DFT results

| Compound | Symmetry | Method | Remark | Result | experimental value |
|---|---|---|---|---|---|
| Zr2Al6H | P4/mmm | r²SCAN | - | volume 15 Å³/atom | - |
| NpPt | Cmcm, #63 | r²SCAN | - | density 15.41 g/cm³; energy above competing phases -107 meV/atom; cohesive energy 6.09 eV/atom; states at Fermi level 0.71 per eV per atom | - |
| LaDyNi₄ | F4̄3m, #216 | r²SCAN | - | formation energy -0.3 eV/atom | - |
| LiTiO(PO4) | P21/c | r²SCAN | - | formation energy -2.8 eV/atom | - |
| AsTeI | P3m1 | r2SCAN+rVV10 | - | magnetic moment 0.0 μB/atom | - |
| H in Cu–100 ppm Mo at 240 °C | - | PBE with harmonic transition-state theory and trapping | - | log10 of the permeability in mol/(m s Pa^½) -14.76 | - |
| KSiBO4 | I-4 | r²SCAN | - | magnetic moment 0.0 μB/atom | - |
| Na₄ZnO₃ | C2/m, #12 | r²SCAN | - | density 3.06 g/cm³; energy above competing phases 65 meV/atom; cohesive energy 3.21 eV/atom | - |
| Ge:Ga (N_Ga = 10^20.5 cm⁻³, T_growth = 800 °C) | - | VASP (PBEsol with hybrid band edges) | in holes, at the solubility limit | log10 of the doping limit per cm³ 20.58 | - |
| chalcopyrite ZnGeAs2 | I-42d | HSE | - | calculated least direct gap 1.12 eV | band gap = 1.15 eV |
| LaCo₃ | R3̄m, #166 | r²SCAN | - | magnetic moment 0.0 μB/atom | - |
| Cd(BF₄)I | C2, #5 | r²SCAN | - | density-of-states mass of the electrons 0.61 mₑ; electron mass in the lightest direction 0.29 mₑ; electron mass in the heaviest direction 1.07 mₑ; electrons' distance to the next band at their edge 3.24 eV; density-of-states mass of the holes 9.06 mₑ; hole mass in the lightest direction 3.20 mₑ | - |